DFT results

Calculations on adsorbed CH₃CH(CH₃)NCHCH₃ on Al-terminated θ-CuAl₂(001) with detailed balance with unit sticking on rev-vdW-DF2 (remark: this method missed its lab check on binding energies) yield a log10 of the desorption rate constant in s⁻¹ (200 °C) of -3.4, a log10 of the desorption rate constant in s⁻¹ (300 °C) of 0.5 and a log10 of the desorption rate constant in s⁻¹ (400 °C) of 3.2. With PBEsol ΔSCF on r2SCAN+rVV10 geometries, we obtain for an N atom (bonded to C and N, and to Mo of the surface) of intact adsorbed 1,2,4-triazole on Mo(110) slab with a p(2×1) array of O adatoms in threefold-coordinated hollows (½ monolayer) (adsorbed at a surface density of 0.89 × 10¹⁴ per cm²) (remark: not checked against measurements) a core-level N 1s binding-energy shift (relative to N bonded to C and N in gaseous triazole, after adding the adsorbate-free surface's work function) of -0.40 eV. With PBE0-D3(BJ), we obtain for the gas-phase reaction SbF3 + NH3 → SbF2(NH2) + HF (remark: not checked against measurements) a reaction enthalpy at 298 K of 55.4 kJ/mol and a reaction entropy at 298 K and 1 bar of 11 J/(mol K). Calculations on an O atom (bonded to 3 In and 1 Zn; to 2 In and 1 Zn without the defect; 2.96 Å from the defect) at interstitial H (charge -1; as H on metal; nearest metals In at 1.7 Å, In at 3.1 Å, In at 3.3 Å, Ga at 3.6 Å and Zn at 3.7 Å) in amorphous multicomponent oxide with In, Ga and Zn cations in a mole ratio of 3:1:2 with r²SCAN (remark: not checked against measurements; a learned potential made the glass; usually not the lowest form at this charge; without the cell's charged background, about 0.2 eV higher per unit of positive charge; with the core hole its sign may differ) yield an initial-state O 1s binding-energy shift (relative to its element's mean in the defect-free film) of -0.29 eV and an initial-state O 1s binding-energy shift (relative to the same atom without the defect) of -0.28 eV.